DFT results

a-InGaZnO (In:Ga:Zn = 2:1:2), O atom (bonded to 3 In; 1.47 Å from the defect) at interstitial H (charge +1; as a hydroxyl; nearest metals In at 2.6 Å, In at 2.7 Å, Ga at 2.7 Å, In at 2.8 Å and In at 3.0 Å) by r2SCAN (remark: such values missed their lab check; a learned potential made the glass) -> quadrupole coupling C_Q of ¹⁷O 2.61 MHz, field-gradient asymmetry η 0.89
amorphous In-Zn oxide (In:Zn = 2:1), O atom (bonded to 1 In and 2 Zn at 1.91 to 2.04 Å), defect-free, quenched sample 5 by LAK on r2SCAN geometries (remark: such values missed their lab check; a learned potential made the glass) -> quadrupole coupling C_Q of ¹⁷O 5.52 MHz
a-InGaZnO (In:Ga:Zn = 1:3:6), O atom (bonded to 1 In, 1 Ga and 1 Zn; to 1 In, 2 Ga and 1 Zn without the defect; 3.49 Å from the defect) at an O vacancy (charge +2; the missing O was bonded to 2 Ga and 1 Zn; nearest metals Ga at 1.6 Å, Ga at 2.0 Å, Zn at 2.4 Å, Ga at 3.3 Å and Zn at 3.3 Å) by r2SCAN (remark: such values missed their lab check; a learned potential made the glass; includes a lasting rearrangement of the glass) -> quadrupole coupling C_Q of ¹⁷O 5.04 MHz, field-gradient asymmetry η 0.62
amorphous indium-gallium oxide (1:5 In:Ga), O atom (bonded to 1 In and 2 Ga at 1.85 to 2.07 Å), sample 6, generated by quenching, no defect introduced by r2SCAN with semicore states (remark: such values missed their lab check; a learned potential made the glass) -> quadrupole coupling C_Q of ¹⁷O 5.95 MHz
amorphous Ga-Zn oxide (Ga:Zn = 1:2), O atom (bonded to 1 Ga and 3 Zn; 3.43 Å from the defect) at an O vacancy holding one H (charge +1; as H on metal; the missing O was bonded to 2 Ga and 1 Zn; nearest metals Ga at 2.1 Å, Zn at 2.3 Å, Ga at 2.4 Å, Ga at 3.0 Å and Zn at 3.2 Å) by LAK on r2SCAN geometries (remark: such values missed their lab check; a learned potential made the glass; includes a lasting rearrangement of the glass) -> quadrupole coupling C_Q of ¹⁷O 3.37 MHz
amorphous In-Ga-Zn oxide (In:Ga:Zn = 1:4:1), O atom (bonded to 3 Ga at 1.81 to 2.04 Å), defect-free, quenched sample 7 by r2SCAN with semicore states (remark: such values missed their lab check; a learned potential made the glass) -> quadrupole coupling C_Q of ¹⁷O -5.00 MHz
amorphous Ga2O3 (a-Ga2O3), O atom (neighbours Ga at 1.81 Å (which has 4 O), Ga at 1.92 Å (5 O), Ga at 2.09 Å (4 O); 2.53 Å from the defect) at an O vacancy with one H 3.0 Å away (charge -1; as H on metal; the missing O was bonded to 3 Ga; the metals nearest to the vacant site are Ga at 1.0 Å, Ga at 1.8 Å, Ga at 2.5 Å, Ga at 3.0 Å and Ga at 3.2 Å) by LAK on r2SCAN geometries (remark: such values missed their lab check; a learned potential made the glass; metals trap two of the electrons; includes a lasting rearrangement of the glass) -> quadrupole coupling C_Q of ¹⁷O -4.04 MHz, field-gradient asymmetry η 0.63
amorphous In-Zn oxide (In:Zn = 1:3), O atom (bonded to 1 In and 3 Zn; 3.64 Å from the defect) at an O vacancy (charge +2; the missing O was bonded to 1 In and 3 Zn; nearest metals Zn at 2.1 Å, Zn at 2.1 Å, In at 2.5 Å, Zn at 2.8 Å and In at 3.3 Å) by HSE06 on r2SCAN geometries (remark: such values missed their lab check; a learned potential made the glass) -> quadrupole coupling C_Q of ¹⁷O -2.83 MHz
a-InGaZnO (In:Ga:Zn = 3:1:2), O atom (bonded to 2 In, 1 Ga and 1 Zn; 3.34 Å from the defect) at an O vacancy (charge 0; the missing O was bonded to 4 In; nearest metals In at 2.0 Å, In at 2.1 Å, In at 2.2 Å, In at 2.6 Å and Ga at 3.5 Å) by r2SCAN (remark: such values missed their lab check; a learned potential made the glass; includes a lasting rearrangement of the glass) -> quadrupole coupling C_Q of ¹⁷O -2.60 MHz, field-gradient asymmetry η 0.68
amorphous gallium-zinc oxide (1:5 Ga:Zn), O atom (bonded to 4 Zn; 3.03 Å from the defect) at interstitial H (charge +1; as a hydroxyl; nearest metals Zn at 2.4 Å, Zn at 2.4 Å, Zn at 2.5 Å, Zn at 2.5 Å and Zn at 2.7 Å) by LAK on r2SCAN geometries (remark: such values missed their lab check; a learned potential made the glass) -> quadrupole coupling C_Q of ¹⁷O 2.66 MHz
amorphous gallium-zinc oxide (1:1 Ga:Zn), O atom (bonded to 2 Ga and 1 Zn; 2.87 Å from the defect) at interstitial H (charge -1; as H on metal; nearest metals Zn at 1.6 Å, Ga at 2.1 Å, Ga at 2.4 Å, Zn at 3.0 Å and Zn at 3.1 Å) by r2SCAN (remark: such values missed their lab check; a learned potential made the glass; usually not the lowest form at this charge) -> quadrupole coupling C_Q of ¹⁷O 4.51 MHz, field-gradient asymmetry η 0.28
amorphous In-Zn oxide (In:Zn = 1:1), O atom (bonded to 1 In and 3 Zn at 1.92 to 2.16 Å), defect-free, quenched sample 6 by LAK on r2SCAN geometries (remark: such values missed their lab check; a learned potential made the glass) -> quadrupole coupling C_Q of ¹⁷O -1.71 MHz
amorphous In-Zn oxide (In:Zn = 1:2), O atom (bonded to 2 In and 2 Zn at 1.94 to 2.20 Å), defect-free, quenched sample 3 by r2SCAN with semicore states (remark: such values missed their lab check; a learned potential made the glass) -> quadrupole coupling C_Q of ¹⁷O -1.60 MHz
a-InGaZnO (In:Ga:Zn = 2:1:3), O atom (bonded to 3 In and 1 Zn; 3.27 Å from the defect) at an O vacancy (charge 0; the missing O was bonded to 2 In and 2 Zn; nearest metals Zn at 1.4 Å, In at 1.8 Å, Zn at 1.9 Å, In at 2.5 Å and In at 3.5 Å) by r2SCAN (remark: such values missed their lab check; a learned potential made the glass) -> quadrupole coupling C_Q of ¹⁷O 1.29 MHz, field-gradient asymmetry η 0.86
a-InGaZnO (In:Ga:Zn = 2:3:1), O atom (bonded to 2 In and 2 Ga; 3.45 Å from the defect) at interstitial H (charge +1; as a hydroxyl; nearest metals Ga at 2.5 Å, In at 2.6 Å, Ga at 2.7 Å, In at 2.9 Å and Ga at 2.9 Å) by r2SCAN (remark: such values missed their lab check; a learned potential made the glass) -> quadrupole coupling C_Q of ¹⁷O 2.37 MHz, field-gradient asymmetry η 0.60
amorphous In-Ga oxide (In:Ga = 1:2), O atom (bonded to 3 Ga at 1.84 to 1.90 Å), defect-free, quenched sample 7 by r2SCAN with semicore states (remark: such values missed their lab check; a learned potential made the glass) -> quadrupole coupling C_Q of ¹⁷O 6.16 MHz
amorphous In-Ga-Zn oxide (In:Ga:Zn = 3:1:1), O atom (bonded to 2 In, 1 Ga and 1 Zn at 2.00 to 2.29 Å), defect-free, quenched sample 8 by LAK on r2SCAN geometries (remark: such values missed their lab check; a learned potential made the glass) -> quadrupole coupling C_Q of ¹⁷O 2.36 MHz
underdense amorphous InGaZnO4 of density 4.75 g/cm³, O atom (bonded to 1 In and 2 Zn; 3.52 Å from the defect) at an O vacancy holding two H (charge 0; as two H on metals; the missing O was bonded to 2 In, 1 Ga and 1 Zn; nearest metals In at 2.0 Å, Ga at 2.3 Å, Zn at 2.6 Å, In at 2.6 Å and Zn at 3.5 Å) by LAK on r2SCAN geometries (remark: such values missed their lab check; a learned potential made the glass; includes a lasting rearrangement of the glass) -> quadrupole coupling C_Q of ¹⁷O 5.60 MHz
amorphous indium-gallium oxide (2:1 In:Ga), O atom (bonded to 2 In and 1 Ga; 2.50 Å from the defect) at an O vacancy holding one H (charge -1; as H on metal; the missing O was bonded to 2 In and 1 Ga; nearest metals Ga at 1.9 Å, In at 2.1 Å, In at 2.3 Å, In at 3.2 Å and Ga at 3.3 Å) by HSE06 on r2SCAN geometries (remark: such values missed their lab check; a learned potential made the glass; metals trap two of the electrons, and in HSE06 such forms are almost never as stable as charge +1; the sign means little, as η is near 1) -> quadrupole coupling C_Q of ¹⁷O 3.42 MHz
amorphous In-Ga oxide (In:Ga = 1:1), O atom (bonded to 3 In; 3.41 Å from the defect) at an O vacancy (charge +2; the missing O was bonded to 3 In and 1 Ga; nearest metals In at 2.1 Å, Ga at 2.2 Å, In at 2.3 Å, In at 2.6 Å and Ga at 3.4 Å) by LAK on r2SCAN geometries (remark: such values missed their lab check; a learned potential made the glass) -> quadrupole coupling C_Q of ¹⁷O 4.91 MHz
amorphous gallium-zinc oxide (5:1 Ga:Zn), O atom (neighbours Ga at 1.86 Å (which has 4 O), Ga at 1.96 Å (4 O), Zn at 2.06 Å (5 O), Ga at 2.13 Å (6 O); 2.61 Å from the defect) at an O vacancy holding one H (charge +1; as H on metal; the missing O was bonded to 3 Ga; nearest metals Ga at 1.8 Å, Ga at 2.1 Å, Ga at 2.9 Å, Ga at 3.1 Å and Ga at 3.7 Å) by HSE06 on r2SCAN geometries (remark: such values missed their lab check; a learned potential made the glass; includes a lasting rearrangement of the glass) -> quadrupole coupling C_Q of ¹⁷O 3.00 MHz, field-gradient asymmetry η 0.49
a-InGaZnO (In:Ga:Zn = 1:1:2), O atom (bonded to 1 In, 1 Ga and 2 Zn at 1.82 to 2.12 Å), sample 8, generated by quenching, no defect introduced by r2SCAN with semicore states (remark: such values missed their lab check; a learned potential made the glass) -> quadrupole coupling C_Q of ¹⁷O -1.63 MHz
amorphous In-Ga-Zn oxide (In:Ga:Zn = 3:2:1), O atom (bonded to 1 In, 2 Ga and 1 Zn; 3.51 Å from the defect) at interstitial H (charge -1; as H on metal; nearest metals In at 1.8 Å, Ga at 2.5 Å, Zn at 2.7 Å, In at 3.0 Å and Ga at 3.1 Å) by LAK on r2SCAN geometries (remark: such values missed their lab check; a learned potential made the glass; usually not the lowest form at this charge) -> quadrupole coupling C_Q of ¹⁷O -2.57 MHz
amorphous indium-zinc oxide (5:1 In:Zn), O atom (bonded to 3 In and 1 Zn; 3.80 Å from the defect) at an O vacancy (charge +2; the missing O was bonded to 1 In and 2 Zn; nearest metals Zn at 2.0 Å, Zn at 2.1 Å, In at 2.3 Å, Zn at 3.2 Å and In at 3.6 Å) by HSE06 on r2SCAN geometries (remark: such values missed their lab check; a learned potential made the glass) -> quadrupole coupling C_Q of ¹⁷O -1.76 MHz
amorphous In2O3 (a-In2O3), O atom (bonded to 4 In at 2.11 to 2.30 Å), sample 5, generated by quenching, no defect introduced by LAK on r2SCAN geometries (remark: such values missed their lab check; a learned potential made the glass) -> quadrupole coupling C_Q of ¹⁷O 1.98 MHz
amorphous gallium-zinc oxide (2:1 Ga:Zn), O atom (bonded to 2 Ga and 1 Zn; 3.35 Å from the defect) at interstitial H (charge +1; as a hydroxyl; nearest metals Ga at 2.5 Å, Ga at 2.6 Å, Ga at 2.7 Å, Zn at 2.9 Å and Ga at 2.9 Å) by HSE06 on r2SCAN geometries (remark: such values missed their lab check; a learned potential made the glass; includes a lasting rearrangement of the glass) -> quadrupole coupling C_Q of ¹⁷O 5.39 MHz
amorphous In-Ga-Zn oxide (In:Ga:Zn = 1:2:1), O atom (bonded to 1 In and 2 Ga at 1.81 to 2.13 Å), defect-free, quenched sample 5 by r2SCAN with semicore states (remark: such values missed their lab check; a learned potential made the glass) -> quadrupole coupling C_Q of ¹⁷O 4.25 MHz
amorphous indium-gallium oxide (3:1 In:Ga), O atom (bonded to 2 In and 1 Ga; 3.26 Å from the defect) at interstitial H (charge +1; as a hydroxyl; nearest metals In at 2.5 Å, In at 2.7 Å, In at 2.9 Å, In at 3.2 Å and In at 3.3 Å) by r2SCAN (remark: such values missed their lab check; a learned potential made the glass) -> quadrupole coupling C_Q of ¹⁷O 4.38 MHz, field-gradient asymmetry η 0.68
amorphous indium-zinc oxide (1:5 In:Zn), O atom (bonded to 1 In and 3 Zn at 1.96 to 2.16 Å), sample 4, generated by quenching, no defect introduced by LAK on r2SCAN geometries (remark: such values missed their lab check; a learned potential made the glass) -> quadrupole coupling C_Q of ¹⁷O -3.13 MHz